Calculated properties

PET-OMat-S (machine-learned potential) predicts that Al2NiRu2 [I4mm] has a bulk modulus of 192 GPa.
MACE-MPA-0 (machine-learned potential) predicts that Ge3O8Pb [C2/m] has a lowest optical phonon at the zone centre (negative if imaginary) of 90.33 cm⁻¹.